Relaxed structures from a DFT study of the aqueous cleavage of the Si-N bond of Si(NH2)F2-NHSiH3 (a cluster model of silicon nitride) by H2F3⁻; 3 further explicit waters

They can include metastable forms and fragments. Learned potentials proposed many of the starting structures.

The reactants' complex (5 F, 14 H, 2 N, 3 O and 2 Si atoms, charge -1, singlet), relaxed in B3LYP-D4 in a continuum of water:
26
pbc="F F F"
N 2.395 0.377 0.313
Si 1.414 1.667 -0.172
F 2.119 2.699 -1.195
F 1.242 2.595 1.139
N -0.035 1.18 -0.865
Si -0.964 1.804 -2.195
F -3.721 -0.918 -1.401
F 1.854 -2.059 -1.414
F -1.825 -0.9 -0.011
O 1.066 -1.183 2.388
O 0.167 -2.581 0.223
O -1.408 0.086 2.425
H 3.283 0.576 0.775
H 2.486 -0.415 -0.329
H -0.51 0.384 -0.413
H -1.154 0.763 -3.236
H -0.242 2.958 -2.777
H -2.307 2.245 -1.742
H 1.119 -2.287 -0.728
H -2.905 -0.91 -0.804
H 0.207 -0.716 2.523
H 1.56 -0.594 1.772
H 0.526 -2.211 1.073
H -0.633 -2.015 0.055
H -1.674 -0.273 1.544
H -2.056 -0.271 3.052

The products' complex (5 F, 14 H, 2 N, 3 O and 2 Si atoms, charge -1, singlet), relaxed in B3LYP-D4 in a continuum of water:
26
pbc="F F F"
N -1.827 0.538 0.073
Si -1.327 -1.198 0.826
F -2.906 -1.296 1.463
F -0.867 -2.622 1.625
N 1.505 1.114 1.584
Si 2.815 -0.015 1.018
F 0.359 2.292 -0.384
F 0.235 -0.989 0.177
F -0.829 -0.281 2.217
O 0.851 1.041 -2.595
O -1.793 -2.013 -0.641
O -1.216 -0.809 -3.049
H -1.023 1.167 -0.112
H -2.327 0.431 -0.812
H -2.709 -2.323 -0.614
H 4.077 0.639 1.43
H 2.743 -0.114 -0.448
H 2.648 -1.304 1.711
H 1.078 1.68 0.761
H -2.455 1.039 0.706
H 0.686 1.533 -1.74
H 1.659 0.533 -2.432
H 1.83 1.778 2.296
H 0.696 0.595 1.98
H -0.495 -0.169 -2.854
H -1.409 -1.25 -2.187

An intermediate (5 F, 14 H, 2 N, 3 O and 2 Si atoms, charge -1, singlet), relaxed in B3LYP-D4 in a continuum of water:
26
pbc="F F F"
N -1.333 -0.847 0.028
Si -0.28 -1.828 -1.254
F -1.607 -1.829 -2.223
F 0.549 -2.801 -2.365
N 0.921 -0.616 -1.32
Si 2.375 -0.659 -2.263
F -0.274 -3.057 -0.162
F 1.006 2.086 -0.014
F 1.877 1.348 1.967
O -2.263 1.47 2.498
O -1.626 2.094 -0.184
O -0.08 -0.334 2.632
H -2.218 -1.326 0.219
H -0.854 -0.748 0.941
H 1.463 1.717 1.008
H 2.121 -0.731 -3.725
H 3.265 -1.792 -1.903
H 3.104 0.606 -1.987
H 0.802 0.251 -0.788
H -1.576 0.108 -0.274
H -1.543 0.823 2.654
H -2.116 1.758 1.571
H -0.64 2.186 -0.156
H -1.952 2.845 -0.701
H 0.17 -0.957 3.33
H 0.71 0.234 2.473

An intermediate (5 F, 14 H, 2 N, 3 O and 2 Si atoms, charge -1, singlet), relaxed in B3LYP-D4 in a continuum of water:
26
pbc="F F F"
N -0.577 0.395 -2.443
Si -0.779 -0.724 -0.845
F -2.284 -1.173 -1.49
F 0.019 -1.961 -1.691
N -0.834 -1.669 0.645
Si -0.178 -3.223 0.919
F 0.972 3.89 0.032
F 1.462 2.218 -1.478
F -1.469 0.667 -0.113
O -0.433 2.33 1.818
O 0.962 -0.042 -0.389
O 1.442 0.377 2.193
H -0.245 -0.151 -3.243
H 0.064 1.193 -2.33
H 1.138 0.002 0.597
H 1.294 -3.302 0.699
H -0.774 -4.299 0.075
H -0.432 -3.593 2.34
H 1.202 3.133 -0.675
H -1.487 0.782 -2.708
H -0.892 1.761 1.167
H 0.053 2.973 1.259
H 1.231 0.848 -0.763
H -1.314 -1.24 1.433
H 0.779 1.115 2.216
H 1.079 -0.308 2.774

An intermediate (5 F, 14 H, 2 N, 3 O and 2 Si atoms, charge -1, singlet), relaxed in B3LYP-D4 in a continuum of water:
26
pbc="F F F"
N -0.242 0.56 -1.719
Si 1.368 0.059 -0.773
F 2.763 -0.369 0.085
F 1.444 1.659 -0.159
N 0.308 -0.33 0.865
Si 1.228 -0.468 2.411
F 2.256 0.536 -2.127
F -2.822 -0.308 -0.642
F -2.366 0.991 1.182
O -0.793 3.176 0.631
O 1.086 -1.553 -1.334
O -1.459 -2.682 -1.089
H -0.328 1.578 -1.794
H -2.623 0.346 0.291
H -0.449 0.359 0.997
H 0.216 -0.538 3.491
H 2.006 -1.719 2.379
H 2.065 0.731 2.59
H 0.031 2.721 0.376
H -1.138 0.219 -1.336
H -1.413 2.443 0.827
H -1.988 -1.88 -0.899
H -0.189 -1.214 0.707
H -0.545 -2.339 -1.219
H 1.773 -2.178 -1.064
H -0.19 0.2 -2.677

An intermediate (5 F, 14 H, 2 N, 3 O and 2 Si atoms, charge -1, singlet), relaxed in B3LYP-D4 in a continuum of water:
26
pbc="F F F"
N 1.397 -0.718 0.824
Si 0.625 -1.048 -0.734
F -0.538 -2.051 0.067
F 1.209 -2.367 -1.513
N -0.664 -0.136 -1.462
Si -2.327 -0.641 -1.591
F 1.816 -0.067 -1.515
F 3.142 -2.408 1.348
F -0.853 1.44 2.542
O -0.578 2.183 0.273
O -1.732 -1.228 2.506
O 2.007 2.525 -0.515
H 1.901 0.168 0.869
H 0.772 -0.764 1.629
H -0.36 0.486 -2.212
H -2.49 -2.014 -2.132
H -2.983 0.306 -2.529
H -3.022 -0.565 -0.285
H 2.401 -1.701 1.114
H -0.712 1.764 1.571
H 0.358 2.438 0.063
H -0.731 1.395 -0.305
H -1.404 -1.574 1.656
H -1.428 -0.299 2.519
H 2.051 1.672 -0.994
H 2.143 3.204 -1.194

An intermediate (5 F, 14 H, 2 N, 3 O and 2 Si atoms, charge -1, singlet), relaxed in B3LYP-D4 in a continuum of water:
26
pbc="F F F"
N -1.316 1.188 -1.009
Si -1.593 0.988 0.935
F -2.192 -0.612 0.65
F -1.952 0.875 2.59
N 0.102 0.321 1.126
Si 1.447 1.32 1.561
F -1.025 2.595 1.079
F 1.58 0.182 -2.92
F -3.169 1.581 0.633
O 3.036 -2.383 0.344
O 0.914 -1.159 -1.01
O -1.49 -2.441 -1.226
H -1.458 0.313 -1.52
H -1.967 1.872 -1.401
H 0.616 -0.56 -0.241
H 2.628 0.435 1.772
H 1.29 2.123 2.805
H 1.776 2.251 0.452
H 0.076 -0.528 1.697
H -0.371 1.509 -1.238
H 3.228 -1.71 1.015
H 2.284 -2.002 -0.164
H 1.289 -0.372 -2.124
H 0.112 -1.704 -1.21
H -1.855 -1.818 -0.559
H -1.989 -2.262 -2.038

An intermediate (5 F, 14 H, 2 N, 3 O and 2 Si atoms, charge -1, singlet), relaxed in B3LYP-D4 in a continuum of water:
26
pbc="F F F"
N -0.721 -1.272 0.509
Si 0.836 -1.683 -0.542
F 0.336 -3.288 -0.624
F 2.23 -1.982 -1.437
N 1.381 0.194 -0.424
Si 1.085 1.249 -1.852
F 1.668 -1.96 0.92
F -0.038 -1.286 -1.943
F -0.038 1.186 1.708
O -3.005 0.042 -0.899
O -2.08 2.213 0.508
O 1.68 -0.212 3.155
H -0.984 -2.073 1.09
H -0.579 -0.466 1.144
H 2.385 0.19 -0.207
H 1.746 2.543 -1.558
H -0.367 1.457 -1.99
H 1.696 0.644 -3.05
H 0.936 0.647 0.409
H -1.541 -1.028 -0.07
H -2.709 0.858 -0.421
H -2.758 0.195 -1.823
H -2.703 2.522 1.182
H -1.297 1.851 1.015
H 1.808 -0.92 2.499
H 1.031 0.381 2.701

An intermediate (5 F, 14 H, 2 N, 3 O and 2 Si atoms, charge -1, singlet), relaxed in B3LYP-D4 in a continuum of water:
26
pbc="F F F"
N 2.237 0.103 -0.145
Si 1.112 0.969 0.808
F 0.614 1.9 -0.537
F 1.37 2.356 1.644
N -0.642 0.406 0.994
Si -1.692 1.28 2.19
F -2.268 0.242 -1.276
F 1.49 0.064 2.189
F -1.046 -0.974 -2.791
O 0.704 1.078 -3.242
O -0.667 -2.429 1.216
O 0.705 -2.199 -1.138
H 2.536 0.467 -1.047
H 2.969 -0.438 0.308
H -0.637 -0.614 1.241
H -1.036 1.187 3.507
H -1.803 2.674 1.72
H -2.998 0.592 2.176
H -0.163 -2.462 0.361
H -1.711 -0.339 -2.001
H 0.715 1.445 -2.339
H 0.1 0.308 -3.167
H -1.141 0.439 0.078
H -0.07 -2.815 1.874
H 0.066 -1.802 -1.775
H 1.257 -1.437 -0.846
